Formula	System	Functional	Remark	Result
an S vacancy near the interface of amorphous HfO2 on monolayer MoS2	1.5 Å into the monolayer MoS2 from interface 2, at a site bonded to 3 Mo	r²SCAN+rVV10	one site in one model; one charge is only metastable; a broken-symmetry spin state; the same calculation in HSE06 missed its lab check	ε(-1/-2) − E_VBM (monolayer MoS2) 1.82 eV
an O dangling bond (backed by one Al) near the interface of amorphous Al2O3 on monolayer MoS2	0.3 Å into the amorphous Al2O3 from interface 2	HSE06+D3(BJ)	one site in one model; a metastable level; includes a wider rearrangement of the stack; the carrier is trapped on other atoms nearby; not converged with the cell's size; this method missed its lab check	ε(+1/0) − E_VBM (monolayer MoS2) 1.78 eV; transition level below conduction band of monolayer MoS2 (+1/0) 0.34 eV; thermodynamic charge-state transition energy (+1/0) measured from the valence band top of amorphous Al2O3 2.90 eV; trap level (+1/0) below EC of a-Al2O3 2.54 eV
an S vacancy with added 2 F near the interface of amorphous SiO2 on monolayer MoS2	1.5 Å into the monolayer MoS2 from interface 1	r²SCAN+rVV10	one site in one model; one charge is only metastable; the defect moves or rebonds away from this site; includes a wider rearrangement of the stack; the same calculation in HSE06 missed its lab check	ε(-1/-2) − E_VBM (monolayer MoS2) 2.04 eV
S vacancy near the h-BN/monolayer MoS2 interface	1.5 Å into the 2D MoS2 monolayer from interface 2, 3 Mo nearest neighbours	HSE06+D3(BJ)	one site in one model; includes a wider rearrangement of the stack; not converged with the cell's size; a broken-symmetry spin state; this method missed its lab check	ε(0/-1) − E_VBM (monolayer MoS2) 1.49 eV; transition level below conduction band of monolayer MoS2 (0/-1) 0.63 eV; transition level above valence band of h-BN (0/-1) 1.89 eV; transition level below conduction band of h-BN (0/-1) 3.64 eV